Simulation summary

With r²SCAN+rVV10, we obtain for Rb$_{6}$VP$_{4}$ (P6$_{3}$mc, #186) a mean Bader basin volume (Rb) of 30.4 Å³, a mean Bader basin volume (V) of 11.4 Å³ and a mean Bader basin volume (P) of 42.8 Å³.

Calculations on BaNi$_{6}$Ga$_{4}$ (P$\bar{6}$m2, #187) with r²SCAN yield a reflectance (450 nm) of 46 %, a reflectance (550 nm) of 56 %, a reflectance (633 nm) of 58 % and a reflectance (650 nm) of 59 %.

With r²SCAN, we obtain for La$_{2}$Ir$_{4}$GeSb$_{3}$ (P$\bar{4}$m2, #115) a states at the Fermi level per eV per atom of its element (La 5d) of 0.72, a states at the Fermi level per eV per atom of its element (La 4f) of 0.12, a states at the Fermi level per eV per atom of its element (Ir 5d) of 0.60, a states at the Fermi level per eV per atom of its element (Ge 4s) of 0.055, a states at the Fermi level per eV per atom of its element (Ge 4p) of 0.30 and a states at the Fermi level per eV per atom of its element (Sb 5s) of 0.028.

With r²SCAN+U, we obtain for Mg2Mn3O7 (P-1) an elastic constant (C45) of 15.2 GPa, an elastic constant (C46) of -11.8 GPa and an elastic constant (C56) of 1.9 GPa.